| Crystal | Space group | Functional | Remark | ΔE_mix vs. Fm-3m CaTe and Fm-3m MgTe [meV atom⁻¹] |
|---|---|---|---|---|
| CaMg3Te4 | Pm-3m, No. 221 | DFT-LDA | doubtful: it includes the strain energy of another functional's geometry | 30.96 |